First-principles data

r²SCAN+rVV10 gives the (2-1-16) surface of GeI3 (R-3) a surface formation energy of 0.13 J/m².
r²SCAN+rVV10 gives C2 Ca1 O6 Zn1 (No. 148) a shear modulus of elasticity of 43 GPa and an elastic modulus of 114 GPa.